Simulation summary

Formula; Space group; Theory; Result; experiment
barium manganese antimonide (BaMn2Sb2); I4/mmm; r2SCAN+rVV10; "density 5.91 g/cm³; energy above competing phases -92 meV/atom; cohesive energy 3.69 eV/atom"; -
CoPtBe2; Fm-3m; r2SCAN meta-GGA; "density 11.23 g/cm³; energy above competing phases -50 meV/atom; cohesive energy 5.06 eV/atom; states at Fermi level 0.22 per eV per atom"; -
potassium palladium hydride (K3Pd3H7); Pmmm; r2SCAN+rVV10; "density 4.30 g/cm³; energy above competing phases 42 meV/atom; cohesive energy 2.75 eV/atom; states at Fermi level 0.10 per eV per atom"; -
Th2Si(P2O7)3; P21/m; r2SCAN meta-GGA; "density 3.89 g/cm³; energy above competing phases 26 meV/atom; cohesive energy 6.02 eV/atom"; -
Zr-Cu-Be compound ZrCu2Be3; Cmmm; r2SCAN meta-GGA; "density 5.87 g/cm³; energy above competing phases 36 meV/atom; cohesive energy 4.36 eV/atom; states at Fermi level 0.46 per eV per atom"; -
α-LiBi; -; r2SCAN+rVV10; "density 7.63 g/cm³; cohesive energy 2.49 eV/atom; states at Fermi level 0.305 per eV per atom"; density 7.43 g/cm³ (tetragonal, X-ray)
Cs2LiTlF6; P-3m1; r2SCAN meta-GGA; "density 5.16 g/cm³; energy above competing phases 44 meV/atom; cohesive energy 3.68 eV/atom"; -
Ba-Pd-Al compound BaPd2Al2; I4/mmm; r2SCAN meta-GGA; "density 6.11 g/cm³; energy above competing phases 63 meV/atom; cohesive energy 4.18 eV/atom; states at Fermi level 0.46 per eV per atom"; -
ordered Mg0.5Cd0.5Pd; Fm-3m; r2SCAN meta-GGA; "density 8.86 g/cm³; energy above competing phases 14 meV/atom; cohesive energy 3.33 eV/atom; states at Fermi level 0.38 per eV per atom"; -
NiCuAu2; Fm-3m; r2SCAN meta-GGA; "density 15.10 g/cm³; cohesive energy 3.81 eV/atom; states at Fermi level 0.461 per eV per atom"; -
yttrium gold silicide (YAuSi); P63/mmc; DFT (PBE); "density 8.34 g/cm³; energy above competing phases -70 meV/atom; cohesive energy 4.78 eV/atom; states at Fermi level 0.45 per eV per atom"; -
cerium tantalum nitride (CeTaN3); R3c; r2SCAN meta-GGA; "density 9.38 g/cm³; cohesive energy 6.78 eV/atom"; -
rhombohedral Cr2S3; R-3; r2SCAN+rVV10; "density 3.93 g/cm³; energy above competing phases -55 meV/atom; cohesive energy 4.40 eV/atom"; "density 3.77 g/cm³ (rhombohedral); Cr2S3 (phase not stated): cohesive energy 4.05 eV per atom (heats of formation)"
beryllium nickel fluoride (BeNiF6); R-3; r2SCAN meta-GGA; "density 4.10 g/cm³; energy above competing phases 66 meV/atom; cohesive energy 3.95 eV/atom"; -
SrCu2GeSb; P4/nmm; DFT (PBEsol); "density 6.89 g/cm³; states at Fermi level 0.31 per eV per atom"; -
SiH2; Pnma; r2SCAN+rVV10; "density 1.02 g/cm³; cohesive energy 3.11 eV/atom"; -
scandium indium selenide (ScIn2Se2); R-3m; r2SCAN+rVV10; "density 5.62 g/cm³; cohesive energy 3.99 eV/atom; states at Fermi level 0.198 per eV per atom"; -
Sr-Pb-Sn compound SrPbSn; Cmcm; r2SCAN+rVV10; "density 7.28 g/cm³; cohesive energy 3.31 eV/atom; states at Fermi level 0.539 per eV per atom"; -
Cs2Pt3Te2Se2; R3m; DFT (PBE); "density 6.57 g/cm³; energy above competing phases 15 meV/atom; cohesive energy 3.79 eV/atom"; -
NaIrO3; Cmcm; DFT (PBEsol); "density 7.80 g/cm³; states at Fermi level 0.50 per eV per atom"; -
ordered Cs0.5Li0.5H; P4/mmm; r2SCAN meta-GGA; "density 2.90 g/cm³; energy above competing phases 178 meV/atom; cohesive energy 1.92 eV/atom"; -
NaHgIn2; P4/mmm; r2SCAN meta-GGA; "density 7.70 g/cm³; energy above competing phases 62 meV/atom; cohesive energy 1.74 eV/atom; states at Fermi level 0.40 per eV per atom"; -
Li2TlDyO4; I-4m2; r2SCAN meta-GGA; density 7.71 g/cm³; -
rhodium copper hydride (RhCuH2); R-3m; r2SCAN meta-GGA; "density 8.91 g/cm³; cohesive energy 3.47 eV/atom; states at Fermi level 0.281 per eV per atom"; -